{"formula": "dried amorphous SiO2 surface exposing strained Si sites (free OH density 1.4 nm⁻²)", "case": "MoCl5 adsorbed, 1.45 nm² cell", "xc": "transition-state theory on HSE06-D3(BJ)//r2SCAN+rVV10", "remark": "not checked against measurements; one patch of a glass that a learned potential made; the slab has a lower form", "Arrhenius activation energy E_a,des for desorption of the intact molecule, T = 250 °C [eV]": 0.97, "log10 of the molecular desorption rate constant in s⁻¹ at 150 °C": 6.6, "log10 of the molecular desorption rate constant in s⁻¹ at 250 °C": 8.8, "log10 of the molecular desorption rate constant in s⁻¹ at 350 °C": 10.3, "log10 of the molecular desorption rate constant in s⁻¹ at 450 °C": 11.4}